| crystal | symmetry | method | formation energy from the elements [eV/atom] |
|---|---|---|---|
| tetragonal Sc2AuZn | P4/mmm | r2SCAN meta-GGA | -0.67 |
| hexagonal RbAlSi | P-6m2 | GAM | 0.45 |